First-principles data

gaseous HiPr-amd (name: N,N'-diisopropylacetamidine) was studied in binary-encounter-Bethe (BEB) theory on Hartree-Fock orbitals with an ωB97M-V threshold (remark: not checked against measurements), where its electron energy at the peak of the ionization cross section equals 77 eV. Within binary-encounter-Bethe (BEB) theory on Hartree-Fock orbitals with an ωB97M-V threshold, gaseous CH2 (name: methylene) (remark: not checked against measurements) is found to have an electron energy at the peak of the ionization cross section of 72 eV. Within binary-encounter-Bethe (BEB) theory on Hartree-Fock orbitals with an ωB97M-V threshold, gaseous SnHCl3 (name: trichlorohydridotin) (remark: not checked against measurements) is found to have an electron energy at the peak of the ionization cross section of 68 eV. gaseous 4-FC6H4NH2 (name: 4-fluoroaniline) was studied in binary-encounter-Bethe (BEB) theory on Hartree-Fock orbitals with an ωB97M-V threshold (remark: not checked against measurements), where its electron energy at the peak of the ionization cross section equals 81 eV. gaseous SiCl4 (name: silicon tetrachloride) was studied in binary-encounter-Bethe (BEB) theory on Hartree-Fock orbitals with an ωB97M-V threshold (remark: not checked against measurements), where its electron energy at the peak of the ionization cross section equals 72 eV. gaseous OF2 (name: oxygen difluoride) was studied in binary-encounter-Bethe (BEB) theory on Hartree-Fock orbitals with an ωB97M-V threshold (remark: not checked against measurements), where its electron energy at the peak of the ionization cross section equals 125 eV. Within binary-encounter-Bethe (BEB) theory on Hartree-Fock orbitals with an ωB97M-V threshold, gaseous CH2(SiMe3)2 (name: bis(trimethylsilyl)methane) (remark: not checked against measurements) is found to have an electron energy at the peak of the ionization cross section of 71 eV. Within binary-encounter-Bethe (BEB) theory on Hartree-Fock orbitals with an ωB97M-V threshold, gaseous c-C5H10 (name: cyclopentane) (remark: not checked against measurements) is found to have an electron energy at the peak of the ionization cross section of 75 eV.